DFT results

Within rev-vdW-DF2, NH2NH adsorbed at Ir(111) with 2.5 nm⁻² of pre-adsorbed Me-amd (1.61 nm² cell, Me-amd: N,N'-dimethylacetamidinate) is found to have a shortest N–Ir bond length between adsorbate and surface of 2.11 Å, a nitrogen–hydrogen bond length in the adsorbate of 1.03 Å and a N–N bond distance in the adsorbate of 1.45 Å.